First-principles data

r2SCAN meta-GGA run on BaSr2RhIn [P4/mmm] finished: shear modulus μ = 16.3 GPa, modulus of elasticity = 41.5 GPa, ν = 0.27, mass density = 4.91 g/cc, incompressibility K = 30.1 GPa, elastic anisotropy (universal index) = 1.3
r2SCAN+U+rVV10 run on TlCuSO5H [P21/m, No. 11] finished: S NQCC (absolute value) = 5.77 MHz, highest S NQR frequency = 2.92 MHz
r2SCAN+U run on FeAsO4 [P-1] finished: elastic tensor component C44 = 47.6 GPa, elastic tensor component C55 = 25.2 GPa, elastic tensor component C66 = 21.0 GPa, elastic tensor component C14 = 7.7 GPa, elastic tensor component C15 = 3.2 GPa, elastic tensor component C16 = -13.9 GPa
r2SCAN+rVV10 run on NbNi2Te2Se [P21/m] finished: mean imaginary part of the interband dielectric function from 800 to 2500 nm = 14